First-principles data

tetragonal Pd6ZrCa in P4/mmm by r2SCAN => real part ε1 of the complex permittivity for 633 nm light 22, Im(ε) at 633 nm 30
orthorhombic NiPrC2 in Amm2 by r2SCAN => avg. Bader vol. (Pr) 18.7 Å^3, avg. Bader vol. (Ni) 13.2 Å^3, avg. Bader vol. (C) 11.1 Å^3
Cs3Mn3V4O16 in P-1 by r2SCAN+U => minimum vanadium–oxygen bond distance d_min 1.62 Å, minimum manganese–oxygen bond distance d_min 1.90 Å, minimum cesium–oxygen bond distance d_min 2.96 Å
tetragonal Ga16Fe3Sc4 in P4/mmm by r2SCAN => C11 154 GPa, C12 71.6 GPa, C13 55.7 GPa, C33 174 GPa, C44 45.9 GPa, C66 75.0 GPa
tetragonal Ga4Rh5Ge in P4/mmm by r2SCAN => mean interband ε″ (800–2500 nm) 29
triclinic C10H9ClN2O6 in P-1 by r2SCAN+rVV10 => energy above hull (E_hull) 486 meV atom⁻¹, E_coh 4.74 eV/atom, density ρ 1.67 g/cm³
tetragonal Bi4Au5Pd in I4 by r2SCAN => product of resistivity and electron mean free path along the least favourable axis 17.6 ×10⁻¹⁶ Ω m²
monoclinic PtGeO4 in C2/m by r2SCAN+rVV10 => me* 0.70 m0
CaMnF4 in P4/nbm by r2SCAN+U => Curie–Weiss temperature -13 K
tetragonal IrRhEuSi2 in I-4m2 by r2SCAN => average volume per atom 17.1 Å³ per atom
Magnéli phase V3O5 in P2/c by r2SCAN+U shifted to the HSE06 gap => n (λ = 589 nm, E at 7° to c) 3.18, real part of the refractive index for E ∥ b at 589 nm 3.46, refractive index at 589 nm for light polarized almost perpendicular to the bc plane 3.81
tetragonal OsHg2NaO4 in I-4m2 by r2SCAN+rVV10 => Bader partial charge averaged over Na sites 0.90 e, Bader partial charge averaged over Hg sites 0.05 e, Bader partial charge averaged over Os sites 2.60 e, Bader partial charge averaged over O sites -0.90 e
monoclinic GaCr2V6 in C2/m by r2SCAN => largest on-site spin moment (sphere-integrated) 1.76 μ_B
orthorhombic NiZr2Si in Amm2 by r2SCAN => B0 143 GPa
rhombohedral Ni17Sr2 in R-3m by r2SCAN => local magnetic moment on Sr -0.06 μ_B
orthorhombic ZrNiTe2 in Cmce by r2SCAN+rVV10 => mean interband ε″ (800–2500 nm) 14